DFT results

Formula	Method	Remark	Thermal conductivity (Allen-Feldman, 300 K) [W m⁻¹ K⁻¹]	300 K thermal diffusivity [mm²/s]
amorphous 66.7SiO2-33.3Ta2O5 (mol%)	r²SCAN+rVV10	a learned potential made the glass; this method failed its lab check; its conductivities tend to be low	0.612	0.321
a-Si17C83 (density 2.318 g/cm³)	r²SCAN+rVV10	a learned potential made the glass; this method failed its lab check; its conductivities tend to be low	1.27	0.702
amorphous Si47N43O10 at 2.589 g/cm³	r²SCAN+rVV10	a learned potential made the glass; this method failed its lab check; its conductivities tend to be low	1.07	0.576
amorphous 41.8Al2O3-41.1TiO2-17ZrO2 (mol%)	r²SCAN+rVV10	a learned potential made the glass; this method failed its lab check; its conductivities tend to be low	1.29	0.507